Computed values

We ran r²SCAN on tetragonal ordered BaHf₀.₂₅Ti₀.₇₅O₃ (I4mm) and found that its density is 6.64 g/cm³, its energy above competing phases is 8 meV/atom and its cohesive energy is 6.59 eV/atom.

We ran r²SCAN on Zr2TiAl3 (P4/mmm) and found that its density is 4.74 g/cm³, its energy above competing phases is 63 meV/atom, its cohesive energy is 4.92 eV/atom and its states at Fermi level is 0.73 per eV per atom.

We ran r²SCAN on orthorhombic Sc₁₅Mo₈ReO₄₈ (Fmm2) and found that its shear modulus is 90 GPa and its Young's modulus is 235 GPa.

We ran r²SCAN on orthorhombic MnFe₅ (Amm2) and found that its largest atomic moment is 3.54 μB, its magnetisation is 2.73 T, its size of the spin polarisation at Fermi level is 61 % and its lead of parallel spins over the best other order is 25 meV per magnetic atom.

When tetragonal CeMn₂Ge₄O₁₂ (P4/nbm) is calculated with r²SCAN, the volume is 12.5 Å³/atom.

When orthorhombic Hf₂Rh₅In (Pbam) is calculated with r²SCAN, the shear modulus is 100 GPa and the Young's modulus is 259 GPa.

When a (001)-oriented tetragonal ScPd₄Au₄ surface (I4/mmm) is calculated with r²SCAN, the work function is 4.69 eV.

When a (010)-oriented orthorhombic Ti₄N surface (Cmmm) is calculated with r2SCAN+rVV10, the surface energy is 2.44 J/m2.

When half-Heusler HfCoBi (F4̄3m) is calculated with r2SCAN+rVV10, the net moment is 0.00 μB/atom.

When tetragonal ordered AgGa₀.₅Al₀.₅S₂ (I4̄) is calculated with r2SCANh, the calculated band gap is 2.73 eV.

We ran r²SCAN on cubic PdIn₂ (Fm3̄m) and found that its density is 8.54 g/cm³, its energy above competing phases is 9 meV/atom, its cohesive energy is 3.45 eV/atom and its states at Fermi level is 0.37 per eV per atom.

When a (021)-oriented monoclinic YSb₁₅Br₄₈ surface (Cm) is calculated with r2SCAN+rVV10, the surface energy is 0.19 J/m2.